DFT results

compound & symmetry & system & functional & result \\
\hline
SrCaPd4In2 & P-6m2 & neutral In_Ca defect, 32 atoms per supercell & HISS & near-Fermi-level density of states (DOS, window half-width ≈ 0.4 eV) 0.372 states/eV per atom \\
ZrNbMoIr & F-43m & Sn_Nb defect, 25% Sn doping & WC & near-Fermi-level density of states (DOS, window half-width ≈ 0.4 eV) 0.454 states/eV per atom \\
Au2In3Sb & P-4m2 & Pb_In defect (site 3 of 3), 16.7% Pb doping & DFT-LDA & near-Fermi-level density of states (DOS, window half-width ≈ 0.4 eV) 0.381 states/eV per atom \\
La4BiAs2Se & P2/m & Sb_Bi defect, on 1 of 4 sublattice sites & HSE06 hybrid DFT & near-Fermi-level density of states (DOS, window half-width ≈ 0.4 eV) 0.263 states/eV per atom \\
Hf2RuAl3 & P63/mmc & - & GGA-PBEsol & near-Fermi-level density of states (DOS, window half-width ≈ 0.4 eV) 0.759 states/eV per atom; GH 93.40 GPa; Young's modulus (Voigt–Reuss–Hill average) 233.1 GPa; second-order elastic constant C11 258.7 GPa; second-order elastic constant C12 98.27 GPa; second-order elastic constant C13 96.30 GPa \\
InBPAs & Pmm2 & neutral P_B defect, 32 atoms per supercell & GGA-PBEsol & near-Fermi-level density of states (DOS, window half-width ≈ 0.4 eV) 0.212 states/eV per atom \\
Ti5Ru2C3 & R-3m & neutral Ti vacancy (site 3 of 3), 40-atom cell & GGA-PBEsol & near-Fermi-level density of states (DOS, window half-width ≈ 0.4 eV) 0.526 states/eV per atom \\
Mo2CrIr5 & Amm2 & neutral Ir vacancy (site 3 of 3), 32-atom cell & N12 & near-Fermi-level density of states (DOS, window half-width ≈ 0.4 eV) 0.825 states/eV per atom \\
LaRh4Ge2 & P42/mnm & neutral Rh vacancy, 28-atom cell & r2SCAN meta-GGA & near-Fermi-level density of states (DOS, window half-width ≈ 0.4 eV) 0.680 states/eV per atom \\
YPd5Si & P4/mmm & neutral V_Si defect, 28 atoms per supercell & r²SCAN-L & near-Fermi-level density of states (DOS, window half-width ≈ 0.4 eV) 0.396 states/eV per atom \\
Sr4TiRuO8 & Cmmm & - & DFT-LDA & near-Fermi-level density of states (DOS, window half-width ≈ 0.4 eV) 0.277 states/eV per atom; spin polarization around the Fermi energy -79.25 %; max. atomic spin moment ms 1.247 μ_B \\
Pt3Pd13 & Amm2 & neutral He_i defect, 32 atoms per supercell & HSE06 hybrid DFT & near-Fermi-level density of states (DOS, window half-width ≈ 0.4 eV) 1.159 states/eV per atom \\